Simulation summary

LAK predicts that a neutral chromium vacancy defect in C15 Cr₂Zr (24-atom simulation cell, Cr-rich chemical potentials) (remark: doubtful: it includes the strain energy of another functional's geometry) has a defect formation energy of 3.07 eV.

GGA-PBEsol gives Pd₃Ta(0001) surface (P6₃/mmc) (11.5 Å thick film) a workfunction of 4.90 eV.

HSE gives AuCuNi₃Sn₂ (Cm) a DOS near EF (about ±0.2 eV) of 0.418 states/eV per atom.

N12 gives sulfur at the selenium position in a sheet of Se₂Te (on 1 of 24 sublattice sites) a computed largest Eg near the Fermi energy of 1.532 eV and a computed HOMO-LUMO gap of 1.532 eV.